[r2SCAN+rVV10] CuZn(OH)3Cl in P21/m, (10-1) surface, ending in Zn over Cl: site-projected magnetic moment of the outermost Cu atoms = 0.68 Bohr magnetons
[r2SCAN+U] rhodonite (Mn4CaSi5O15), (100) surface, terminated by MnO over O: site-projected magnetic moment of the outermost Mn atoms = 3.88 Bohr magnetons
[DFT (r2SCAN)] tetragonal SnAu2Gd2(110) surface in P4/mbm, terminated by a half-occupied layer of Sn over Gd: site-projected magnetic moment of the outermost Gd atoms = 7.13 Bohr magnetons
[DFT (r2SCAN)] monoclinic PdGdKO3(100) surface in C2/m, terminated by O over GdO: site-projected magnetic moment of the outermost Gd atoms = 6.84 Bohr magnetons
[DFT (r2SCAN)] orthorhombic Pt2Pd3Mn(131) surface in Cmmm, terminated by Pt2Pd3Mn over Pt2Pd3Mn: site-projected magnetic moment of the outermost Mn atoms = 4.26 Bohr magnetons
[DFT (r2SCAN)] orthorhombic Ga3Co2Ca(100) surface in Cmcm, terminated by a half-occupied layer of CaGa over Ga: site-projected magnetic moment of the outermost Co atoms = 1.40 Bohr magnetons
[DFT (r2SCAN)] tetragonal CoGdC(100) surface in P42/mmc, terminated by a half-occupied layer of Gd2C over Co2C: site-projected magnetic moment of the outermost Gd atoms = 6.93 Bohr magnetons, site-projected magnetic moment of the outermost Co atoms = 1.08 Bohr magnetons
[DFT (r2SCAN)] V2Pd3 in I4/mmm, (001) surface, ending in Pd over V: site-projected magnetic moment of the outermost V atoms = 1.66 Bohr magnetons
[r2SCAN+rVV10] monoclinic Yb3CeS6(100) surface in P21/m, terminated by S over Yb: site-projected magnetic moment of the outermost Yb atoms = 0.56 Bohr magnetons, site-projected magnetic moment of the outermost Ce atoms = 0.10 Bohr magnetons
[r2SCAN+U] CrP3O9 in P21/c, (001) surface, ending in O (out of 3 O) over CrO (out of CrO3), O, O, P, P, half a plane of O, O, O (out of CrO2), 2 O (out of 3 O) and P: site-projected magnetic moment of the outermost Cr atoms = 2.29 Bohr magnetons
[DFT (r2SCAN)] kagome iron monostannide(0001) surface in P6/mmm, terminated by a half-occupied layer of Sn over Fe3Sn: site-projected magnetic moment of the outermost Fe atoms = 2.74 Bohr magnetons
[DFT (r2SCAN)] TiNb4 in Fmmm, (111) surface, ending in half a plane of Ti over Nb: site-projected magnetic moment of the outermost Ti atoms = 0.90 Bohr magnetons